CaMnO2 (P4/mmm, No. 123) was studied in r2SCAN+U shifted to the HSE06 gap, where its long-wavelength refractive index equals 1.96, its optical permittivity ε_opt equals 3.86, its n(589 nm) equals 2.01, its optical birefringence (λ → ∞) equals 0.006, its birefringence at a wavelength of 589 nm equals 0.007 and its Abbe value equals 30.
C7H6Cl2O3S (P-1, No. 2) was studied in r2SCAN+rVV10 shifted to the HSE06 gap, where its long-wavelength refractive index equals 1.71, its optical permittivity ε_opt equals 2.91, its n(589 nm) equals 1.73, its optical birefringence (λ → ∞) equals 0.086, its birefringence at a wavelength of 589 nm equals 0.092 and its Abbe value equals 40.
Within r2SCAN+U shifted to the HSE06 gap, VP4O12 (C2/c, No. 15) is found to have a long-wavelength refractive index of 1.72, an optical permittivity ε_opt of 2.96, a n(589 nm) of 1.77, an optical birefringence (λ → ∞) of 0.126, a birefringence at a wavelength of 589 nm of 0.158 and an Abbe value of 18.
Within r2SCAN+rVV10 shifted to the HSE06 gap, SrSn3I8 (R-3m) is found to have a long-wavelength refractive index of 2.41, an optical permittivity ε_opt of 5.79, a n(589 nm) of 2.62, an optical birefringence (λ → ∞) of 0.054, a birefringence at a wavelength of 589 nm of 0.071 and a direct absorption onset at α = 1 μm⁻¹ of 2.87 eV.
Within r2SCAN+rVV10 shifted to the HSE06 gap, Rb2HgI2F2 (I4/mmm) is found to have a long-wavelength refractive index of 1.88, an optical permittivity ε_opt of 3.54, a n(589 nm) of 1.95, an optical birefringence (λ → ∞) of 0.274, a birefringence at a wavelength of 589 nm of 0.333 and an Abbe value of 17.
Within r2SCAN+U+rVV10 shifted to the HSE06 gap, Cs2VBr5Cl (Fmm2, No. 42) is found to have a long-wavelength refractive index of 2.06, an optical permittivity ε_opt of 4.23, a n(589 nm) of 2.58, an optical birefringence (λ → ∞) of 0.049, a birefringence at a wavelength of 589 nm of 0.268 and a direct absorption onset at α = 1 μm⁻¹ of 1.88 eV.
Within r2SCAN shifted to the HSE06 gap, Na(ClO2)F2 (Cmcm, No. 63) is found to have a long-wavelength refractive index of 1.61, an optical permittivity ε_opt of 2.60, a n(589 nm) of 1.65, an optical birefringence (λ → ∞) of 0.318, a birefringence at a wavelength of 589 nm of 0.367 and an Abbe value of 24.
B2SeS2 (I41md, No. 109) was studied in r2SCAN shifted to the HSE06 gap, where its long-wavelength refractive index equals 2.49, its optical permittivity ε_opt equals 6.19, its n(589 nm) equals 2.59, its optical birefringence (λ → ∞) equals 0.056, its birefringence at a wavelength of 589 nm equals 0.072 and its Abbe value equals 20.
SrNi(CN)4·5H2O (C2/m, No. 12) was studied in r2SCAN+rVV10 shifted to the HSE06 gap, where its long-wavelength refractive index equals 1.64, its optical permittivity ε_opt equals 2.70, its n(589 nm) equals 1.67, its optical birefringence (λ → ∞) equals 0.167, its birefringence at a wavelength of 589 nm equals 0.160 and its Abbe value equals 28.
Sr3Al2P4 (C2/c, No. 15) was studied in r2SCAN shifted to the HSE06 gap, where its long-wavelength refractive index equals 2.70, its optical permittivity ε_opt equals 7.31, its n(589 nm) equals 3.03, its optical birefringence (λ → ∞) equals 0.104, its birefringence at a wavelength of 589 nm equals 0.132 and its direct absorption onset at α = 1 μm⁻¹ equals 2.56 eV.
FrLaMnSe3 (Cmcm) was studied in r2SCAN+rVV10 shifted to the HSE06 gap, where its long-wavelength refractive index equals 2.22, its optical permittivity ε_opt equals 4.95, its n(589 nm) equals 2.35, its optical birefringence (λ → ∞) equals 0.149, its birefringence at a wavelength of 589 nm equals 0.205 and its Abbe value equals 12.
C12H12N2O5S (P-1, No. 2) was studied in r2SCAN+rVV10 shifted to the HSE06 gap, where its long-wavelength refractive index equals 1.92, its optical permittivity ε_opt equals 3.67, its n(589 nm) equals 2.09, its optical birefringence (λ → ∞) equals 0.739, its birefringence at a wavelength of 589 nm equals 1.014 and its direct absorption onset at α = 1 μm⁻¹ equals 2.55 eV.